According to r2SCAN, Mg2CaAs2O8 [P-3] (on the lattice of CaMg2P2O8) has a lowest optical phonon at the zone centre (negative if imaginary) of -81.87 cm⁻¹, a mean electronic relative permittivity of 2.636, a long-wavelength refractive index (mean over directions) of 1.623 and a birefringence (extraordinary less ordinary index) of 0.000.